Simulation summary

Q: What does MVS give for Ag5Sn (R32) (ε_biax = +2.4% in the (10-10) plane)?
A: The density of states within about 0.2 eV of the Fermi level is 0.261 states/eV per atom.